- gaseous Zr(CH2SiMe3)Cl3⁺, doublet, rearranged, cation of: trichloro(trimethylsilylmethyl)zirconium: ωB97X-D3(BJ) ZPE 3.834 eV
- gaseous Sn(OH)(OiPr)⁺, doublet, cation of: hydroxo(isopropoxo)tin: ωB97X-D3(BJ) ZPE 2.966 eV
- gaseous SnMe2I⁻, singlet, anion of: iododimethyltin: ωB97X-D3(BJ) ZPE 1.931 eV
- gaseous MoCl(OEt)⁺, quartet, cation of: chloro(ethoxo)molybdenum: ωB97X-D3(BJ) ZPE 1.961 eV
- gaseous WOCl4(OMe2)⁻, doublet, anion of: tetrachloro(dimethyl ether)oxotungsten: ωB97X-D3(BJ) ZPE 2.476 eV
- gaseous Cu(O2CH)2⁻, singlet, rearranged, anion of: bis(formato)copper: ωB97X-D3(BJ) ZPE 1.254 eV
- gaseous TaMeCl2, name: dichloro(methyl)tantalum: ωB97X-D3(BJ) (remark: a ground state's spin is unsure) ZPE 1.001 eV, lowest harmonic vibrational wavenumber 61 cm-1, maximum harmonic wavenumber ν̃_max 3107 cm-1
- gaseous WO2, name: tungsten dioxide: ωB97X-D3(BJ) ZPE 0.154 eV
- gaseous SiPhCl2, name: dichloro(phenyl)silicon: ωB97X-D3(BJ) ZPE 2.604 eV
- gaseous C2N2⁺, doublet, cation of: cyanogen: ωB97X-D3(BJ) ZPE 0.411 eV, lowest harmonic vibrational wavenumber 199 cm-1, maximum harmonic wavenumber ν̃_max 2371 cm-1
- gaseous SiHEt3⁺, doublet, cation of: triethylsilane: ωB97X-D3(BJ) ZPE 5.549 eV
- gaseous Cu(OH)(dmap)⁺, triplet, cation of: (1-dimethylamino-2-propoxo)(hydroxo)copper: ωB97X-D3(BJ) (remark: a ground state's spin is unsure; the ion is at best metastable) ZPE 5.049 eV
- gaseous Sn(CF3)⁺, singlet, cation of: (trifluoromethyl)tin: ωB97X-D3(BJ) ZPE 0.349 eV, lowest harmonic vibrational wavenumber 75 cm-1, maximum harmonic wavenumber ν̃_max 1166 cm-1
- gaseous NbBr⁻, sextet, anion of: niobium monobromide: ωB97X-D3(BJ) (remark: a ground state's spin is unsure) ZPE 0.013 eV, harmonic wave number ν̃_harm 202 cm-1
- gaseous GaCl2(dmp), name: dichloro(3-dimethylaminopropyl)gallium: ωB97X-D3(BJ) ZPE 4.725 eV
- gaseous HfCp2(NH2)2⁺, doublet, cation of: diamidobis(cyclopentadienyl)hafnium: ωB97X-D3(BJ) ZPE 6.042 eV